compound  case  theory  remark  result
In-doped β-Ga<sub>2</sub>O<sub>3</sub> (C2/m, 2.5% of Ga sites substituted, 9.5×10²⁰ cm⁻³)  charge-neutral periodic doping, site bonded to 6 oxygen atoms, cell fixed to the undoped r2SCAN lattice, no spin-orbit interaction  DFT (r2SCAN)  not checked against measurements  ΔE<sub>V</sub> on doping (host-core aligned) -0.007 eV; fraction of spectral weight preserved at the valence band edge 99 %; percentage contribution of indium to the valence band maximum (VBM) 0.3 %; dopant-induced CB edge shift (host-core reference) 0.010 eV; CBM spectral weight 100 %; In character of the CBM 2.3 %
InAs (F-43m) with Si on 6.25% of the In sites (1.1×10²¹ cm⁻³)  periodic array of neutral dopants, at the undoped r2SCAN+rVV10 lattice, no spin-orbit coupling  TASK on r2SCAN geometries  not checked against measurements  ΔE<sub>V</sub> on doping (host-core aligned) -0.116 eV; fraction of spectral weight preserved at the valence band edge 95 %; percentage contribution of silicon to the valence band maximum (VBM) 0.5 %; dopant-induced CB edge shift (host-core reference) -0.238 eV; CBM spectral weight 96 %; Si character of the CBM 4.0 %
Hf-doped β-Ga<sub>2</sub>O<sub>3</sub> (C2/m, 1.67% of Ga sites substituted, 6.3×10²⁰ cm⁻³)  charge-neutral periodic doping, site bonded to 6 oxygen atoms, cell fixed to the undoped r2SCAN lattice, no spin-orbit interaction  DFT (r2SCAN)  not checked against measurements  ΔE<sub>V</sub> on doping (host-core aligned) -0.026 eV; fraction of spectral weight preserved at the valence band edge 97 %; percentage contribution of hafnium to the valence band maximum (VBM) 0.0 %; dopant-induced CB edge shift (host-core reference) 0.017 eV; CBM spectral weight 99 %; Hf character of the CBM 0.5 %
3C-SiC:Sn (F-43m, 0.926% of Si sites, [Sn] = 4.5×10²⁰ cm⁻³)  periodically doped with neutral impurities, r2SCAN cell parameters from before doping, excluding SOC  LAK on r2SCAN geometries  not checked against measurements  ΔE<sub>V</sub> on doping (host-core aligned) 0.007 eV; fraction of spectral weight preserved at the valence band edge 97 %; percentage contribution of tin to the valence band maximum (VBM) 1.1 %; dopant-induced CB edge shift (host-core reference) 0.001 eV; CBM spectral weight 99 %; Sn character of the CBM 1.3 %
Cl-doped In<sub>2</sub>O<sub>3</sub> (Ia-3, 9.5×10²⁰ cm⁻³, 2.08% of O sites substituted)  periodically doped with neutral impurities, r2SCAN cell parameters from before doping, excluding SOC  LAK on r2SCAN geometries  not checked against measurements  ΔE<sub>V</sub> on doping (host-core aligned) -0.035 eV; fraction of spectral weight preserved at the valence band edge 97 %; percentage contribution of chlorine to the valence band maximum (VBM) 0.6 %; dopant-induced CB edge shift (host-core reference) -0.002 eV; CBM spectral weight 98 %; Cl character of the CBM 0.8 %
3C-SiC (space group F-43m) doped with 3.0×10²¹ cm⁻³ Bi occupying 6.25% of the Si sites  periodically doped with neutral impurities, r2SCAN cell parameters from before doping, excluding SOC  LAK on r2SCAN geometries  not checked against measurements  ΔE<sub>V</sub> on doping (host-core aligned) -0.101 eV; fraction of spectral weight preserved at the valence band edge 91 %; percentage contribution of bismuth to the valence band maximum (VBM) 3.6 %; dopant-induced CB edge shift (host-core reference) -0.150 eV; CBM spectral weight 94 %; Bi character of the CBM 9.2 %
3C-SiC (space group F-43m) doped with 1.5×10²¹ cm⁻³ Bi occupying 3.12% of the Si sites  periodically doped with neutral impurities, r2SCAN cell parameters from before doping, excluding SOC  HSE06 on r2SCAN geometries  not checked against measurements  ΔE<sub>V</sub> on doping (host-core aligned) -0.056 eV; fraction of spectral weight preserved at the valence band edge 96 %; percentage contribution of bismuth to the valence band maximum (VBM) 1.9 %; dopant-induced CB edge shift (host-core reference) -0.079 eV; CBM spectral weight 97 %; Bi character of the CBM 5.2 %
silicon (space group Fd-3m) with a substitutional aluminum concentration of 1.5×10²¹ atoms/cm³ (3.12 at.%)  periodically doped with neutral impurities, r2SCAN cell parameters from before doping, excluding SOC  TASK on r2SCAN geometries  not checked against measurements  ΔE<sub>V</sub> on doping (host-core aligned) 0.216 eV; fraction of spectral weight preserved at the valence band edge 93 %; percentage contribution of aluminum to the valence band maximum (VBM) 4.6 %; dopant-induced CB edge shift (host-core reference) 0.110 eV; CBM spectral weight 98 %; Al character of the CBM 1.9 %